Relaxed structures from a DFT study of Cl substituting for Mo at the coincidence interface of tetragonal MoSi2(110) with Ru(0001)

They can include metastable forms and reference structures, such as a clean host or a free molecule. Learned potentials proposed many of the starting structures, and made any amorphous part.

A periodic cell (ClMo41Ru76Si84), relaxed in r2SCAN with the first 40 atoms held:
202
Lattice="11.2827 3.9183 0 2.2264 11.755 0 -0.1415 0.4858 22.0889" pbc="T T T"
Ru 4.517 6.763 18.339
Ru 7.718 11.385 18.328
Ru 2.118 11.882 18.348
Ru 8.414 4.146 18.404
Ru 5.794 4.339 18.433
Ru 3.049 4.601 18.406
Ru 10.044 6.391 18.44
Ru 10.327 11.201 18.42
Ru 9.198 13.716 18.431
Ru 4.152 2.087 18.53
Ru 1.459 2.294 18.458
Ru 1.868 7.049 18.457
Ru 11.603 8.72 18.48
Ru 8.821 8.961 18.473
Ru 7.291 6.722 18.571
Ru 6.128 9.218 18.63
Ru 3.401 9.275 18.559
Ru 4.854 11.588 18.589
Ru 11.992 13.379 18.613
Si 0.218 2.161 20.59
Si 4.746 4.825 20.564
Si 9.343 4.796 20.554
Si 2.537 6.048 20.6
Si 4.74 10 20.601
Si 9.266 10.03 20.606
Si 9.257 12.56 20.561
Mo 2.497 3.477 20.746
Mo 4.809 7.426 20.72
Si 2.464 8.647 20.668
Si 7.117 8.63 20.689
Mo 2.495 11.251 20.725
Mo 6.958 11.342 20.727
Mo 11.532 11.267 20.733
Si 4.717 12.712 20.682
Si 4.84 2.19 20.785
Mo 7.038 3.479 20.784
Si 7.064 5.976 20.786
Mo 9.29 7.379 20.767
Si 11.446 14.008 20.783
Si 11.501 8.676 20.881
Si 3.822 6.253 0.834
Si 6.048 10.162 0.841
Si 3.78 11.453 0.842
Si 8.289 11.463 0.836
Si 1.553 2.324 0.871
Si 6.093 2.333 0.895
Si 3.808 3.627 0.851
Si 8.337 3.624 0.858
Mo 1.562 4.941 0.878
Mo 6.062 4.941 0.883
Mo 10.595 4.928 0.886
Si 8.339 6.241 0.878
Si 1.536 7.54 0.858
Si 6.062 7.55 0.857
Si 10.552 7.532 0.912
Mo 3.805 8.848 0.863
Mo 8.308 8.867 0.869
Si 10.574 10.163 0.859
Mo 6.033 12.777 0.873
Mo 10.563 12.751 0.877
Si 12.837 14.074 0.871
Si 0.447 1.651 3.126
Mo 2.71 2.97 3.136
Mo 7.23 2.965 3.128
Si 4.968 4.279 3.118
Si 9.501 4.277 3.122
Si 2.698 5.577 3.129
Si 7.204 5.572 3.112
Mo 4.957 6.889 3.124
Mo 9.475 6.889 3.136
Si 2.712 8.197 3.116
Si 7.222 8.207 3.115
Si 11.75 8.202 3.134
Si 4.94 9.492 3.115
Si 9.457 9.498 3.123
Mo 2.692 10.802 3.131
Mo 7.203 10.807 3.13
Mo 11.725 10.802 3.133
Si 4.953 12.117 3.128
Si 9.466 12.114 3.126
Si 7.18 13.41 3.126
Si 11.703 13.405 3.116
Si 1.628 2.32 5.404
Si 6.127 2.316 5.383
Si 3.854 3.614 5.424
Si 8.376 3.608 5.374
Mo 1.605 4.919 5.388
Mo 6.108 4.923 5.353
Mo 10.638 4.925 5.388
Si 3.86 6.231 5.376
Si 8.395 6.236 5.357
Si 1.58 7.528 5.384
Si 6.097 7.532 5.369
Si 10.618 7.522 5.397
Mo 3.853 8.836 5.389
Mo 8.37 8.834 5.381
Si 6.117 10.157 5.39
Si 10.633 10.155 5.394
Si 3.836 11.446 5.383
Si 8.338 11.445 5.391
Mo 6.089 12.765 5.388
Mo 10.607 12.759 5.376
Si 12.89 14.071 5.38
Si 7.243 5.553 7.478
Mo 7.28 2.939 7.594
Mo 4.993 6.897 7.631
Si 7.288 8.171 7.622
Si 11.81 8.186 7.623
Mo 2.754 10.799 7.634
Mo 7.243 10.795 7.634
Mo 11.774 10.784 7.626
Si 11.743 13.385 7.599
Si 0.52 1.648 7.67
Mo 2.797 2.985 7.71
Si 5.069 4.294 7.709
Si 9.523 4.263 7.671
Si 2.753 5.58 7.68
Mo 9.526 6.848 7.67
Si 2.734 8.187 7.659
Si 5.003 9.502 7.651
Si 9.502 9.493 7.65
Si 5.011 12.118 7.675
Si 9.5 12.086 7.651
Si 7.247 13.401 7.652
Si 6.116 7.714 9.757
Si 10.687 7.766 9.81
Mo 8.392 8.835 9.838
Mo 10.65 12.725 9.821
Si 12.925 13.959 9.78
Mo 10.745 4.84 9.854
Mo 1.643 4.898 9.87
Si 3.911 6.303 9.943
Mo 3.874 8.854 9.876
Si 10.679 10.238 9.923
Mo 6.137 12.8 9.88
Si 8.468 13.888 9.875
Si 1.653 2.313 10.037
Si 8.651 3.478 9.991
Si 3.932 11.382 9.951
Si 8.352 11.375 9.995
Si 3.999 3.649 10.056
Cl 6.962 5.11 10.09
Si 1.653 7.464 10.096
Si 6.149 10.206 10.083
Si 8.81 6.325 10.163
Ru 11.363 7.021 11.909
Ru 5.486 2.807 11.992
Ru 2.825 3.001 12.093
Ru 4.317 5.238 12.054
Ru 5.87 7.552 12.132
Ru 10.177 9.541 12.148
Ru 2.053 10.242 12.119
Ru 3.553 12.469 12.076
Ru 3.173 7.731 12.212
Ru 7.469 9.841 12.195
Ru 4.755 10.037 12.191
Ru 11.726 11.893 12.191
Ru 9.091 12.102 12.178
Ru 10.515 14.308 12.168
Ru 9.784 4.877 12.259
Ru 7.086 5.083 12.349
Ru 1.62 5.56 12.277
Ru 8.643 7.341 12.255
Ru 6.309 12.189 12.294
Ru 2.95 4.571 14.236
Ru 4.52 6.827 14.238
Ru 11.51 8.683 14.246
Ru 10.344 11.152 14.244
Ru 2.125 11.81 14.248
Ru 11.904 13.467 14.241
Ru 9.095 13.699 14.249
Ru 4.162 2.09 14.258
Ru 1.434 2.309 14.252
Ru 8.419 4.15 14.328
Ru 5.669 4.338 14.271
Ru 10.015 6.46 14.262
Ru 7.231 6.7 14.302
Ru 1.784 7.077 14.339
Ru 8.791 8.923 14.326
Ru 6.046 9.12 14.259
Ru 3.33 9.332 14.269
Ru 7.618 11.381 14.323
Ru 4.85 11.594 14.293
Ru 2.869 3.004 16.33
Ru 9.872 4.87 16.301
Ru 4.415 5.234 16.277
Ru 11.76 11.883 16.344
Ru 9.078 12.104 16.286
Ru 5.576 2.784 16.376
Ru 7.135 5.116 16.386
Ru 1.687 5.477 16.381
Ru 11.445 7.124 16.377
Ru 8.707 7.336 16.368
Ru 5.948 7.558 16.39
Ru 3.246 7.766 16.35
Ru 10.244 9.591 16.386
Ru 7.474 9.781 16.375
Ru 4.764 10.01 16.371
Ru 2.042 10.226 16.375
Ru 6.292 12.276 16.391
Ru 3.575 12.484 16.353
Ru 10.617 14.302 16.365

A periodic cell (ClMo41Ru76Si84), relaxed in r2SCAN with the first 40 atoms held:
202
Lattice="11.2827 3.9183 0 2.2264 11.755 0 -0.1415 0.4858 22.0889" pbc="T T T"
Ru 4.517 6.763 18.339
Ru 7.718 11.385 18.328
Ru 2.118 11.882 18.348
Ru 8.414 4.146 18.404
Ru 5.794 4.339 18.433
Ru 3.049 4.601 18.406
Ru 10.044 6.391 18.44
Ru 10.327 11.201 18.42
Ru 9.198 13.716 18.431
Ru 4.152 2.087 18.53
Ru 1.459 2.294 18.458
Ru 1.868 7.049 18.457
Ru 11.603 8.72 18.48
Ru 8.821 8.961 18.473
Ru 7.291 6.722 18.571
Ru 6.128 9.218 18.63
Ru 3.401 9.275 18.559
Ru 4.854 11.588 18.589
Ru 11.992 13.379 18.613
Si 0.218 2.161 20.59
Si 4.746 4.825 20.564
Si 9.343 4.796 20.554
Si 2.537 6.048 20.6
Si 4.74 10 20.601
Si 9.266 10.03 20.606
Si 9.257 12.56 20.561
Mo 2.497 3.477 20.746
Mo 4.809 7.426 20.72
Si 2.464 8.647 20.668
Si 7.117 8.63 20.689
Mo 2.495 11.251 20.725
Mo 6.958 11.342 20.727
Mo 11.532 11.267 20.733
Si 4.717 12.712 20.682
Si 4.84 2.19 20.785
Mo 7.038 3.479 20.784
Si 7.064 5.976 20.786
Mo 9.29 7.379 20.767
Si 11.446 14.008 20.783
Si 11.501 8.676 20.881
Si 3.793 6.236 0.827
Si 6.019 10.149 0.834
Si 3.75 11.439 0.847
Si 8.258 11.449 0.843
Si 1.52 2.306 0.864
Si 6.064 2.319 0.897
Si 3.779 3.611 0.857
Si 8.305 3.609 0.867
Mo 1.532 4.925 0.88
Mo 6.032 4.924 0.882
Mo 10.561 4.912 0.886
Si 8.309 6.225 0.878
Si 1.504 7.525 0.857
Si 6.034 7.534 0.858
Si 10.521 7.516 0.913
Mo 3.774 8.83 0.86
Mo 8.277 8.851 0.867
Si 10.542 10.147 0.85
Mo 10.53 12.737 0.876
Mo 6.002 12.761 0.874
Si 12.807 14.059 0.872
Si 0.387 1.619 3.127
Mo 2.651 2.938 3.134
Mo 7.172 2.937 3.139
Si 9.441 4.247 3.13
Si 4.917 4.251 3.128
Si 2.641 5.545 3.124
Si 7.15 5.545 3.122
Mo 4.903 6.856 3.12
Mo 9.416 6.859 3.138
Si 2.656 8.172 3.103
Si 7.165 8.176 3.109
Si 11.689 8.171 3.128
Si 4.887 9.467 3.1
Si 9.398 9.469 3.119
Mo 2.633 10.775 3.129
Mo 7.145 10.778 3.131
Mo 11.664 10.775 3.126
Si 4.894 12.087 3.13
Si 9.409 12.087 3.131
Si 7.123 13.38 3.135
Si 11.644 13.379 3.119
Si 1.487 7.482 5.345
Si 1.534 2.268 5.397
Si 6.051 2.277 5.401
Si 3.758 3.562 5.391
Si 8.284 3.564 5.399
Mo 1.511 4.884 5.378
Mo 6.034 4.881 5.38
Mo 10.555 4.866 5.396
Si 3.777 6.185 5.36
Si 8.303 6.184 5.385
Si 6.016 7.489 5.36
Si 10.535 7.476 5.391
Mo 3.767 8.803 5.352
Mo 8.279 8.804 5.37
Si 6.021 10.114 5.414
Si 10.551 10.115 5.386
Si 3.751 11.402 5.4
Si 8.249 11.405 5.393
Mo 6.01 12.71 5.394
Mo 10.526 12.713 5.393
Si 12.794 14.028 5.387
Si 2.649 8.145 7.476
Mo 2.64 2.906 7.633
Si 4.91 4.202 7.626
Si 7.171 5.504 7.65
Mo 4.909 6.799 7.583
Mo 9.425 6.816 7.624
Si 7.171 8.125 7.593
Si 11.668 8.117 7.638
Si 9.371 9.412 7.587
Si 0.396 1.601 7.685
Mo 7.164 2.902 7.654
Si 9.432 4.215 7.679
Si 2.625 5.522 7.656
Si 4.846 9.394 7.698
Mo 2.629 10.741 7.662
Mo 7.098 10.725 7.688
Mo 11.67 10.742 7.651
Si 4.865 12.051 7.709
Si 9.384 12.054 7.66
Si 7.11 13.348 7.659
Si 11.662 13.334 7.673
Si 6.109 7.412 9.732
Si 10.334 10.113 9.719
Mo 6.028 4.878 9.84
Mo 8.263 8.758 9.839
Si 3.843 3.485 9.917
Mo 1.488 4.763 9.854
Mo 10.568 4.876 9.883
Si 3.745 5.911 9.904
Si 10.435 7.511 9.907
Mo 5.987 12.739 9.888
Mo 10.51 12.666 9.852
Si 8.321 13.906 9.881
Si 12.575 14.138 9.913
Si 1.528 2.226 10.012
Si 8.241 3.648 10.043
Si 3.711 11.169 10.011
Si 8.294 6.148 10.051
Cl 3.21 8.085 10.102
Si 6.081 10.024 10.052
Si 8.176 11.377 10.117
Si 12.449 11.065 10.225
Ru 1.411 0.782 12.033
Ru 5.588 2.899 12.045
Ru 11.446 7.084 11.992
Ru 2.879 3.093 12.051
Ru 5.994 7.6 12.14
Ru 10.291 9.598 12.055
Ru 4.798 10.111 12.055
Ru 2.101 10.305 12.146
Ru 7.222 5.092 12.206
Ru 4.441 5.358 12.169
Ru 8.752 7.326 12.163
Ru 7.549 9.893 12.177
Ru 9.136 12.14 12.23
Ru 10.597 14.316 12.181
Ru 9.845 4.905 12.298
Ru 1.765 5.58 12.27
Ru 11.77 11.97 12.271
Ru 6.415 12.265 12.287
Ru 3.262 7.828 12.359
Ru 4.214 2.142 14.25
Ru 1.491 2.345 14.244
Ru 7.303 6.704 14.245
Ru 11.582 8.722 14.23
Ru 6.095 9.16 14.247
Ru 4.91 11.618 14.246
Ru 8.458 4.178 14.339
Ru 5.786 4.398 14.29
Ru 3.02 4.586 14.256
Ru 10.064 6.499 14.265
Ru 4.613 6.877 14.276
Ru 1.833 7.107 14.348
Ru 8.856 8.934 14.266
Ru 3.397 9.418 14.296
Ru 10.387 11.155 14.251
Ru 7.66 11.404 14.339
Ru 2.186 11.849 14.264
Ru 11.964 13.513 14.292
Ru 9.156 13.73 14.261
Ru 2.902 3.011 16.344
Ru 9.898 4.894 16.299
Ru 4.456 5.253 16.282
Ru 9.107 12.118 16.287
Ru 3.617 12.502 16.347
Ru 5.606 2.801 16.373
Ru 7.173 5.143 16.39
Ru 1.712 5.492 16.376
Ru 11.475 7.143 16.373
Ru 8.731 7.357 16.351
Ru 5.994 7.579 16.392
Ru 3.281 7.801 16.359
Ru 10.266 9.593 16.381
Ru 7.512 9.789 16.358
Ru 4.803 10.038 16.373
Ru 2.082 10.244 16.394
Ru 11.784 11.891 16.352
Ru 6.318 12.299 16.385
Ru 10.643 14.321 16.381

A slab (ClMo41Ru76Si84), relaxed in r2SCAN with the first 40 atoms held:
202
Lattice="11.2827 3.9183 0 2.2264 11.755 0 0 0 32.8" pbc="T T F"
Ru 11.174 4.045 12.641
Ru 4.517 6.763 12.632
Ru 7.718 11.385 12.621
Ru 8.414 4.146 12.697
Ru 5.794 4.339 12.726
Ru 3.049 4.601 12.699
Ru 10.044 6.391 12.733
Ru 10.327 11.201 12.713
Ru 9.198 13.716 12.724
Ru 4.152 2.087 12.823
Ru 1.459 2.294 12.751
Ru 1.868 7.049 12.75
Ru 11.603 8.72 12.773
Ru 8.821 8.961 12.766
Ru 7.291 6.722 12.864
Ru 6.128 9.218 12.923
Ru 3.401 9.275 12.852
Ru 4.854 11.588 12.882
Ru 11.992 13.379 12.906
Si 9.343 4.796 14.847
Si 4.746 4.825 14.857
Si 2.537 6.048 14.893
Si 11.501 6.079 14.883
Si 4.74 10 14.894
Si 9.266 10.03 14.899
Si 9.257 12.56 14.854
Si 2.491 0.957 14.975
Mo 2.497 3.477 15.039
Mo 4.809 7.426 15.013
Si 2.464 8.647 14.961
Si 7.117 8.63 14.982
Mo 2.495 11.251 15.018
Mo 6.958 11.342 15.02
Mo 11.532 11.267 15.026
Si 4.84 2.19 15.078
Mo 7.038 3.479 15.077
Si 7.064 5.976 15.079
Mo 9.29 7.379 15.06
Si 11.446 14.008 15.076
Si 11.501 8.676 15.174
Cl 3.151 6.164 4.578
Ru 1.379 0.73 6.515
Ru 5.645 2.78 6.508
Ru 2.909 2.95 6.51
Ru 9.909 4.865 6.515
Ru 7.21 5.073 6.512
Ru 4.433 5.27 6.506
Ru 1.726 5.479 6.496
Ru 11.445 7.109 6.507
Ru 8.714 7.336 6.512
Ru 6.033 7.564 6.516
Ru 3.257 7.733 6.506
Ru 10.242 9.599 6.507
Ru 7.529 9.805 6.51
Ru 4.801 10.034 6.5
Ru 2.042 10.239 6.508
Ru 11.76 11.91 6.51
Ru 9.078 12.09 6.519
Ru 6.324 12.273 6.511
Ru 10.608 14.332 6.511
Ru 4.212 2.101 8.54
Ru 1.478 2.313 8.541
Ru 11.223 3.951 8.537
Ru 8.477 4.172 8.548
Ru 5.781 4.361 8.535
Ru 3.003 4.56 8.528
Ru 10.036 6.454 8.532
Ru 7.293 6.657 8.547
Ru 4.58 6.863 8.536
Ru 1.816 7.067 8.543
Ru 11.555 8.703 8.52
Ru 8.84 8.92 8.542
Ru 6.091 9.123 8.539
Ru 3.37 9.348 8.524
Ru 10.389 11.171 8.527
Ru 7.628 11.384 8.544
Ru 4.912 11.578 8.541
Ru 11.928 13.45 8.547
Ru 9.176 13.673 8.543
Ru 1.381 0.715 10.647
Ru 2.902 2.998 10.63
Ru 9.894 4.871 10.584
Ru 4.45 5.239 10.56
Ru 8.722 7.339 10.647
Ru 3.26 7.772 10.631
Ru 11.799 11.871 10.637
Ru 9.091 12.09 10.576
Ru 5.608 2.784 10.665
Ru 7.176 5.118 10.67
Ru 1.71 5.489 10.656
Ru 11.463 7.133 10.674
Ru 5.985 7.553 10.668
Ru 10.261 9.594 10.678
Ru 7.502 9.788 10.651
Ru 4.789 10.009 10.66
Ru 2.064 10.212 10.679
Ru 6.319 12.284 10.671
Ru 10.645 14.313 10.664
Si 3.641 4.119 17.243
Si 8.168 4.116 17.248
Si 3.655 6.744 17.219
Si 5.894 8.04 17.248
Si 5.88 10.653 17.225
Si 10.405 10.654 17.244
Si 3.611 11.945 17.229
Si 12.649 11.949 17.246
Si 8.121 11.955 17.225
Mo 3.639 1.511 17.257
Si 1.383 2.814 17.252
Si 5.926 2.826 17.28
Mo 1.395 5.431 17.266
Mo 5.894 5.433 17.272
Mo 10.424 5.418 17.274
Si 8.169 6.734 17.268
Si 10.381 8.025 17.3
Mo 3.636 9.337 17.252
Mo 8.138 9.358 17.257
Mo 10.392 13.244 17.262
Si 12.667 14.566 17.257
Si 4.763 2.154 19.517
Mo 2.519 3.464 19.518
Mo 7.037 3.464 19.526
Si 4.782 4.78 19.522
Si 9.302 4.776 19.515
Si 2.504 6.073 19.528
Si 7.015 6.072 19.517
Si 11.533 6.068 19.511
Mo 4.765 7.383 19.526
Mo 9.281 7.387 19.532
Si 2.517 8.693 19.504
Si 7.028 8.701 19.512
Si 11.555 8.7 19.525
Si 4.748 9.988 19.504
Si 9.261 9.993 19.518
Mo 2.497 11.298 19.522
Mo 7.01 11.305 19.519
Mo 11.528 11.303 19.518
Si 4.757 12.614 19.517
Si 9.276 12.61 19.518
Si 11.511 13.9 19.51
Mo 3.646 1.514 21.782
Si 1.392 2.824 21.774
Si 5.917 2.815 21.779
Si 3.634 4.121 21.778
Si 8.157 4.111 21.782
Mo 1.383 5.424 21.772
Mo 5.902 5.428 21.785
Mo 10.413 5.428 21.778
Si 3.643 6.732 21.8
Si 8.162 6.737 21.79
Si 5.883 8.029 21.783
Si 10.406 8.037 21.803
Mo 3.635 9.338 21.777
Mo 8.146 9.338 21.783
Si 10.413 10.646 21.776
Si 5.891 10.655 21.776
Si 8.128 11.95 21.777
Si 12.656 11.943 21.772
Si 3.614 11.951 21.776
Mo 10.399 13.252 21.782
Si 12.66 14.568 21.773
Mo 2.513 3.471 24.02
Mo 7.04 3.463 24.019
Si 11.529 6.061 24.045
Si 2.519 8.705 24.043
Si 9.247 9.991 24.049
Mo 2.496 11.301 24.013
Mo 7.007 11.301 24.017
Mo 11.535 11.295 24.018
Si 4.766 2.148 24.063
Si 4.8 4.774 24.05
Si 9.31 4.775 24.061
Si 2.473 6.053 24.105
Si 7.021 6.064 24.077
Mo 4.752 7.371 24.058
Mo 9.297 7.394 24.059
Si 7.026 8.702 24.075
Si 11.576 8.713 24.105
Si 4.738 9.99 24.058
Si 4.769 12.616 24.06
Si 9.282 12.617 24.062
Si 11.506 13.904 24.06
Mo 3.633 1.542 26.213
Si 1.398 2.78 26.244
Si 3.665 4.1 26.247
Mo 5.926 5.401 26.218
Mo 10.419 5.407 26.212
Mo 3.63 9.359 26.21
Mo 8.121 9.364 26.217
Si 10.384 10.663 26.246
Si 12.652 11.984 26.242
Mo 10.415 13.222 26.212
Si 5.946 2.825 26.305
Si 8.141 4.083 26.283
Si 3.682 6.74 26.333
Si 8.209 6.764 26.341
Si 5.839 8.002 26.34
Si 10.366 8.027 26.334
Si 5.907 10.681 26.281
Si 3.591 11.945 26.291
Si 8.103 11.939 26.303
Si 12.684 14.575 26.291

A slab (ClMo41Ru76Si84), relaxed in r2SCAN with the first 40 atoms held:
202
Lattice="11.2827 3.9183 0 2.2264 11.755 0 0 0 32.8" pbc="T T F"
Ru 11.174 4.045 12.641
Ru 4.517 6.763 12.632
Ru 7.718 11.385 12.621
Ru 8.414 4.146 12.697
Ru 5.794 4.339 12.726
Ru 3.049 4.601 12.699
Ru 10.044 6.391 12.733
Ru 10.327 11.201 12.713
Ru 9.198 13.716 12.724
Ru 4.152 2.087 12.823
Ru 1.459 2.294 12.751
Ru 1.868 7.049 12.75
Ru 11.603 8.72 12.773
Ru 8.821 8.961 12.766
Ru 7.291 6.722 12.864
Ru 6.128 9.218 12.923
Ru 3.401 9.275 12.852
Ru 4.854 11.588 12.882
Ru 11.992 13.379 12.906
Si 9.343 4.796 14.847
Si 4.746 4.825 14.857
Si 2.537 6.048 14.893
Si 11.501 6.079 14.883
Si 4.74 10 14.894
Si 9.266 10.03 14.899
Si 9.257 12.56 14.854
Si 2.491 0.957 14.975
Mo 2.497 3.477 15.039
Mo 4.809 7.426 15.013
Si 2.464 8.647 14.961
Si 7.117 8.63 14.982
Mo 2.495 11.251 15.018
Mo 6.958 11.342 15.02
Mo 11.532 11.267 15.026
Si 4.84 2.19 15.078
Mo 7.038 3.479 15.077
Si 7.064 5.976 15.079
Mo 9.29 7.379 15.06
Si 11.446 14.008 15.076
Si 11.501 8.676 15.174
Ru 1.372 0.729 6.511
Ru 5.635 2.796 6.507
Ru 2.914 2.999 6.505
Ru 9.909 4.867 6.519
Ru 7.189 5.071 6.51
Ru 4.447 5.258 6.515
Ru 1.715 5.476 6.505
Ru 11.454 7.127 6.506
Ru 8.715 7.33 6.509
Ru 5.991 7.541 6.511
Ru 3.256 7.749 6.511
Ru 10.263 9.6 6.507
Ru 7.521 9.809 6.51
Ru 4.792 10.016 6.5
Ru 2.057 10.22 6.51
Ru 11.8 11.878 6.505
Ru 9.079 12.08 6.518
Ru 6.332 12.277 6.51
Ru 10.61 14.334 6.508
Ru 4.211 2.101 8.541
Ru 1.479 2.311 8.54
Ru 11.229 3.955 8.535
Ru 8.477 4.163 8.547
Ru 5.771 4.367 8.541
Ru 3.005 4.572 8.527
Ru 10.029 6.458 8.531
Ru 7.293 6.657 8.547
Ru 4.568 6.859 8.534
Ru 1.827 7.06 8.541
Ru 11.568 8.707 8.527
Ru 8.835 8.914 8.539
Ru 6.091 9.121 8.54
Ru 3.371 9.335 8.532
Ru 10.39 11.171 8.528
Ru 7.628 11.384 8.539
Ru 4.909 11.585 8.538
Ru 11.925 13.449 8.547
Ru 9.183 13.671 8.54
Ru 1.383 0.717 10.646
Ru 2.902 2.999 10.631
Ru 9.895 4.87 10.58
Ru 4.45 5.242 10.569
Ru 8.72 7.341 10.645
Ru 3.259 7.77 10.64
Ru 7.504 9.788 10.649
Ru 11.8 11.869 10.638
Ru 9.089 12.091 10.573
Ru 5.611 2.781 10.663
Ru 7.18 5.116 10.667
Ru 1.713 5.489 10.664
Ru 11.46 7.13 10.671
Ru 5.987 7.553 10.669
Ru 10.257 9.593 10.675
Ru 4.789 10.015 10.657
Ru 2.063 10.216 10.676
Ru 6.318 12.281 10.669
Ru 10.644 14.311 10.664
Si 3.641 4.119 17.243
Si 8.168 4.116 17.247
Si 3.654 6.744 17.219
Si 5.893 8.04 17.247
Si 5.879 10.653 17.224
Si 10.405 10.654 17.245
Si 3.61 11.944 17.23
Si 12.649 11.949 17.247
Si 8.121 11.956 17.224
Mo 3.638 1.512 17.258
Si 1.383 2.815 17.252
Si 5.926 2.826 17.28
Mo 1.394 5.432 17.267
Mo 5.894 5.433 17.272
Mo 10.424 5.419 17.274
Si 8.17 6.735 17.267
Si 10.382 8.026 17.3
Mo 3.635 9.337 17.253
Mo 8.138 9.358 17.258
Mo 10.392 13.244 17.262
Si 12.667 14.566 17.257
Si 4.762 2.155 19.515
Mo 2.518 3.465 19.518
Mo 7.037 3.463 19.525
Si 4.78 4.781 19.519
Si 9.302 4.776 19.512
Si 2.502 6.074 19.533
Si 7.014 6.073 19.512
Si 11.533 6.069 19.51
Mo 4.762 7.384 19.525
Mo 9.281 7.389 19.532
Si 2.515 8.692 19.507
Si 7.028 8.703 19.507
Si 11.556 8.702 19.53
Si 4.746 9.988 19.503
Si 9.263 9.995 19.519
Mo 2.495 11.298 19.523
Mo 7.009 11.305 19.519
Mo 11.528 11.303 19.522
Si 4.756 12.614 19.516
Si 9.277 12.61 19.518
Si 11.511 13.9 19.511
Mo 3.644 1.514 21.78
Si 1.391 2.826 21.776
Si 5.914 2.817 21.774
Si 3.632 4.122 21.777
Si 8.156 4.112 21.778
Mo 1.381 5.429 21.782
Mo 5.903 5.428 21.775
Mo 10.413 5.426 21.777
Si 3.64 6.73 21.803
Si 8.162 6.738 21.782
Si 5.884 8.031 21.773
Si 10.41 8.038 21.805
Mo 3.629 9.339 21.78
Mo 8.148 9.343 21.78
Si 5.887 10.658 21.772
Si 10.421 10.651 21.79
Si 12.649 11.94 21.784
Si 3.611 11.951 21.776
Si 8.125 11.953 21.772
Mo 10.4 13.25 21.788
Si 12.659 14.567 21.777
Mo 2.513 3.471 24.015
Mo 7.036 3.465 24.01
Si 4.801 4.78 24.034
Si 11.524 6.061 24.039
Mo 4.77 7.378 24.032
Mo 9.291 7.392 24.048
Si 2.528 8.696 24.05
Si 9.237 9.979 24.026
Mo 2.492 11.298 24.02
Mo 6.997 11.305 24.012
Si 4.76 2.156 24.059
Si 9.307 4.772 24.056
Si 2.477 6.057 24.147
Si 7.028 6.068 24.058
Si 7.023 8.705 24.062
Si 11.575 8.712 24.137
Si 4.74 9.994 24.05
Mo 11.542 11.289 24.08
Si 4.759 12.623 24.059
Si 9.265 12.622 24.052
Si 11.506 13.906 24.067
Mo 3.615 1.571 26.209
Si 1.375 2.781 26.233
Si 3.667 4.138 26.229
Mo 5.938 5.418 26.2
Mo 10.416 5.4 26.21
Mo 3.649 9.342 26.202
Mo 8.118 9.376 26.215
Si 10.2 10.746 26.191
Mo 10.364 13.272 26.198
Si 5.923 2.865 26.297
Si 8.132 4.093 26.275
Si 3.733 6.766 26.302
Si 8.215 6.765 26.33
Si 5.857 8.011 26.317
Si 10.351 8.014 26.326
Si 5.895 10.702 26.284
Si 3.587 11.938 26.301
Si 8.04 11.99 26.302
Si 12.675 14.582 26.303
Si 12.665 12.06 26.394
Cl 12.429 11.329 28.419
